Calculated properties

According to r2SCAN+rVV10, CuLa<sub>3</sub>SiSe<sub>7</sub> (P6<sub>3</sub>) (at T = 300 K) has a cutoff frequency for 50% of the phonon heat transport in 100 nm grains of 42 1/cm and a cutoff frequency for 90% of the phonon heat transport in 100 nm grains of 95 1/cm.